r²SCAN+U predicts that Mn2Ti3V(PO4)6 (P1) has a B/G of 2.41, a v_l of 8.11 km/s, a transverse wave speed c_T of 4.19 km/s, an average speed of sound of 4.69 km/s, a Debye temperature θ_D of 603 K and a lower limit of lattice thermal conductivity of 1.7 W/m-K.

DFT-r2SCAN gives Y12Ni6Ag (#204) (remark: metallic, and in good metals electrons carry most of the heat) a B/G of 2.58, a v_l of 3.89 km/s, a transverse wave speed c_T of 1.97 km/s, an average speed of sound of 2.21 km/s, a Debye temperature θ_D of 228 K and a lower limit of lattice thermal conductivity of 0.52 W/m-K.